[non-spin-polarized r2SCAN+rVV10//rev-vdW-DF2] the reaction CH3C(O)CHC(CH2)O* → CH2C(O)CHC(CH2)O* + H* on Rh(100) (remark: the same calculation in rev-vdW-DF2 missed its lab check; these minima needn't be the lowest): ETS − E_min, with min the local minimum just before the transition state = 0.137 eV, transition-state energy relative to the local minimum just after it on the reaction path = 0.653 eV
[RPBE//r2SCAN+rVV10] bare (0001) surface of α-quartz SiO2, capped by siloxane (Si–O–Si) bridges, etch step (*O)4Si + H2O(g) → (*O)3Si(OH) + *OH (H2O breaking the Si-O back bond), periodic slab with a lateral area of 1.44 nm² (remark: not checked against measurements): reaction energy at the most favourable site found (product relative to separated reactants) = -0.44 eV
[DFT (r2SCAN)] wurtzite GaN (P63mc), Be on Ga's site next to Zn on Ga's site, net spin 1 μB at charge +1 and 0 μB at charge 0 (remark: one charge is never the lowest (negative U); this method missed its lab check): (1+/0) defect level above the top of the valence band = 0.06 eV, donor ionization energy (1+/0) = 2.31 eV
[PBEsol ΔSCF on r2SCAN+rVV10 geometries] hydroxylated (0001) surface of hexagonal La2O3 with 10.0 OH groups per nm², O atom (in C2H6AlO; bonded to H and Al, and to La of the surface; accepting 2 H bonds from O) of the adsorbed product of the step O-AlEt2* + H2O → O-AlEt(OH)* + C2H6 (earlier: AlEt3 monomer binds at O-H and loses Et as C2H6), adsorbed at an areal density of 0.83/nm² (remark: not checked against measurements; one of several forms of this termination; the surface is metastable, as it has a lower form; the product may have lower forms; a little less sure, as it converged slowly): O 1s binding energy shift relative to O bonded to 2 H in gas-phase H2O = -3.98 eV
[HSE06 on r2SCAN geometries] amorphous gallium-zinc oxide (5:1 Ga:Zn), Ga atom (bonded to 5 O at 1.85 to 2.07 Å) (the higher in coupling of 2 such), defect-free quenched configuration #6 (remark: such values missed their lab check; a learned potential made the glass; the sign means little, as η is near 1): gallium-71 quadrupolar coupling C_Q = 8.0 MHz
[r2SCAN+rVV10] Ga-Y co-doped h-BN-like AlN (16.7% Ga, 16.7% Y of cation sites), constrained to be planar, stress-free, Al32Ga8Y8N48 SQS supercell, one configuration: effective coordination number of Al = 4.2, average bond length of Al = 1.956 angstrom, effective coordination number of Ga = 4.1, average bond length of Ga = 2.000 angstrom, effective coordination number of Y = 4.8, average bond length of Y = 2.218 angstrom
[r2SCAN+rVV10] a shorted capacitor of polar (Pca21) Hf0.5Zr0.5O2 (001) between RuAl(110) electrodes, 8 cation planes thick, ordered alloy, CsCl-type RuAl strained to fit the film, abrupt single-domain model, polarization counted from cubic fluorite, with 1/2 H added for each outermost cation at its top interface, polarized toward the top interface, at the interface that the polarization points toward (remark: not checked against measurements): number of contacts per unit area between film H and electrode Ru atoms = 3.8 per nm², minimum distance between H in the film and Ru in the electrode = 1.66 angstrom, average length of interfacial contacts between H atoms of the film and Ru atoms of the electrode = 1.67 angstrom, number of contacts per unit area between film O and electrode Al atoms = 3.8 per nm², minimum distance between O in the film and Al in the electrode = 2.00 angstrom, average length of interfacial contacts between O atoms of the film and Al atoms of the electrode = 2.02 angstrom
[r2SCAN+rVV10] zincblende indium antimonide (F-43m), nickel in an interstitial position: distance between Ni and its nearest neighbor Sb in the +1 charge state = 2.61 angstrom
[HSE06-D3(BJ)//r2SCAN+rVV10 with a CCSD(T) cluster correction] (0001)-oriented beta-Si3N4 with surface concentrations of 6.0 NH2/nm2 and 6.0 NH/nm2, reaction N-H* + SiHMe(OEt)2 → N-SiHMe(OEt)* + EtOH (first ligand exchange), periodic cell with a 1.50 nm² cross section (remark: not checked against measurements): E(pre-reaction complex) − E(surface) − E(gas-phase reactant) = -0.73 eV, E(separated products) − E(separated reactants) = -0.03 eV, ΔE (separated reactants → adsorbed products, before desorption) = -0.17 eV, desorption energy of the gas-phase product = 0.14 eV
[PBEsol ΔSCF on r2SCAN+rVV10 geometries] clean, distorted cubic TaN(100) surface, O atom (in CH3O; bonded to C, and to Ta of the surface) of reacted SiMe3(OMe) (split into C3H9Si (on N) and CH3O (on Ta)), adsorbed at an areal density of 0.65/nm² (remark: not checked against measurements; the thin slab distorts; the surface is metastable, as it has a lower form; the slab is probably too thin, so it may be 0.4 eV off; other products may be lower): core-level O 1s binding-energy shift (relative to O bonded to C and Si in gaseous SiMe3(OMe), after adding the adsorbate-free surface's work function) = -2.58 eV
[RPBE on r2SCAN geometries] adsorbate-free TiN(100), one impact of a neutral 50 eV Ar atom, incident at 75° from the normal, on a line that passes 1.24 Å from N at the top and 1.97 Å from Ti 0.2 Å below the top, slab at 0 K, at the moment of the greatest force on the projectile (remark: not checked against measurements; one trajectory, not a mean): potential energy relative to the slab at rest and the projectile at infinity = 5.50 eV
[transition-state theory on rev-vdW-DF2//r2SCAN+rVV10] a-HfO2 surface with an areal OH density of 6.7 × 10¹⁴ cm⁻², reaction O-H* + InMe3 → O-InMe2* + CH4 (first ligand exchange), periodic cell with a 1.19 nm² cross section (remark: r2SCAN+rVV10 missed its lab check on barriers; one patch of a glass that a learned potential made): decadic logarithm of the rate of passage over the barrier (s⁻¹ per empty site) starting from gas at 1 Torr and 400 °C = 4.2, log10 of the first-order rate constant in s⁻¹ for barrier crossing from the adsorbed state at 100 °C = 9.2, log10 of the first-order rate constant in s⁻¹ for barrier crossing from the adsorbed state at 200 °C = 10.0, log10 of the first-order rate constant in s⁻¹ for barrier crossing from the adsorbed state at 300 °C = 10.5, log10 of the first-order rate constant in s⁻¹ for barrier crossing from the adsorbed state at 400 °C = 10.8
[DD-r2SCAN + one-dimensional multiphonon theory with HSE06 coupling] zincblende gallium arsenide, carbon in an interstitial position, spin magnetic moments of 2 and 1 μB in charge states 0 and -1, respectively (remark: the spin is unsure; one vibration describes it poorly; such values missed their lab check badly, and real capture can be far faster): direct multiphonon electron capture cross-section at 300 K, charge state 0 = 7.8e-17 cm²
[r2SCAN on PBEsol geometries] Pt (Fm-3m), In on Pt's site at the 1/2⟨110⟩ edge dislocation, Burgers vector 1/2⟨110⟩, line along ⟨112⟩, glide plane (111), one defect per 9.6 Å of line (remark: this method missed its lab check in other metals): binding energy to the dislocation (positive = attractive) = 0.46 eV
[detailed balance with unit sticking on r2SCAN+rVV10//rev-vdW-DF2] Al(CH3)3 adspecies on the Al termination of NiAl(100) (remark: the same calculation in rev-vdW-DF2 missed its lab check on binding energies; some starts fell apart, so it may be short-lived): common logarithm of the desorption rate coefficient k_des in s⁻¹ at 200 °C = 0.9, common logarithm of the desorption rate coefficient k_des in s⁻¹ at 300 °C = 3.9, common logarithm of the desorption rate coefficient k_des in s⁻¹ at 400 °C = 6.0
[HSE06 on r2SCAN+rVV10 geometries] polar orthorhombic (Pca21) ZrO2 with Sr on 3.12% of the cation sites and Mo on 3.12% of the cation sites, fully relaxed, one Zr30SrMoO64 SQS, uniform switching through the tetragonal P4_2/nmc structure (remark: not checked against measurements): energy barrier for polarization reversal = 20.6 meV per formula unit
[LDA on r2SCAN+rVV10 geometries] shorted capacitor of tetragonal (P4mm) PbTiO3 (001) on SrO-ended SrRuO3(001) and under SrO-ended SrMoO3(001), 17 cation planes thick, ending in TiO2, cubic perovskite SrRuO3 and cubic perovskite SrMoO3 strained to fit the film, abrupt single-domain model, polarized away from the top interface (remark: not checked against measurements; carriers spilled into the film in r2SCAN+rVV10, so barriers and fields reflect a pinned band edge, not the interface): Ez in the film (+z along the out-of-plane polarization) = -2.9 MV/cm
[transition-state theory on PBEsol with r2SCAN+rVV10's prefactor] individual Cr atom on the (0001) surface of Mg (remark: the same calculation in r2SCAN+rVV10 missed its lab check on barriers; only a scale, as the barrier is under 3 kT): single-path hopping rate in the most favorable direction at 25 °C = 9.2e+11 s⁻¹, single-path hopping rate in the most favorable direction at 100 °C = 1e+12 s⁻¹, single-path hopping rate in the most favorable direction at 250 °C = 1.1e+12 s⁻¹, single-path hopping rate in the most favorable direction at 400 °C = 1.2e+12 s⁻¹
[r2SCAN on r2SCAN+rVV10 geometries] bare Ir(111), surface Ir atom (bonded to H and 9 Ir, and to C and B of the adsorbate; 0.1 Å above the adsorbate-free surface's top heavy atom; one of 3 alike) beside intact adsorbed BMe3, coverage 0.98 per nm² (remark: at best metastable, as a reacted form is lower): Bader atomic charge q(Ir) in the electronic ground state = 0.01 e, Bader charge on core-ionised Ir, counting the hole's positive charge = -0.13 e
[rev-vdW-DF2] conversion of surface-bound HCOOH to surface-bound HCOO and one H adatom on Mo(321) with acac preadsorbed at an areal density of 1.8 nm⁻², 1.67 nm² cell, acac: acetylacetonate (remark: the layer has a lower arrangement that the search missed): dTS(O-H), breaking bond = 1.30 angstrom, transition-state imaginary-mode wavenumber with immobile slab atoms, sign dropped = 1312 cm-1, net QTAIM charge on the adsorbate in the transition state = -1.29 e, zero-point energy correction to the forward activation energy = -0.21 eV
[r2SCAN+rVV10] CdF2(111), reaction Cd* + 2 F* + 2 HI(g) → Cd vacancy + CdI2(g) + 2 HF(g) at a top Cd atom (originally bonded to 7 F), 1.50 nm² cell (remark: this method missed its lab check on which materials etch): overall reaction energy per atom removed = 2.28 eV
[DFT (r2SCAN)] added sulfur atom in amorphous W2N, one model cell, minimum-energy site, neighbouring W atoms at 2.31, 2.37, 2.46, 2.47 and 2.53 Å, no ZPE (remark: not checked against measurements; the glass itself settled at a site, which makes this unsure; a cell of the glass isn't fully settled; a most stable site has a host atom moved to another place, and a lower one may have been missed; a learned potential made the glass): energy change per atom on dissolving from triplet S2 gas into the most stable site = -1.93 eV
[DFT (r2SCAN)] alpha-aluminum oxide, germanium dopant on an aluminum site next to a zinc dopant on an aluminum site, lowest formation energy configuration for each q (remark: not checked against measurements): lowest principal value of the force dipole tensor at defect charge q = 0 (positive when it dilates the crystal) = 8.4 eV, intermediate eigenvalue of the elastic dipole tensor in charge state 0 (positive for lattice expansion) = 10.8 eV, elastic dipole tensor, max. principal value (q = 0, > 0 for expansion) = 10.8 eV
[RPBE//r2SCAN+rVV10] rearranged, initially bare monoclinic ZrO2(001) surface in which 5.6 O atoms per nm² have each been replaced by 2 Br, removal of one surface atom as ZrBr4(g), lateral cell area of 1.07 nm² (remark: not checked against measurements; a rebuilt layer, which a real surface needn't reach; an upper bound): ΔE_removal at the most favorable site found, with any ligands drawn from the surface = -0.54 eV